DFT results

Compound	Symmetry	Method	Mean density of states in a window of roughly ±0.4 eV centred on E_F [states/eV per atom]
Yb₅Si₃	P6₃/mcm, hexagonal	hybrid DFT (HSE06)	0.907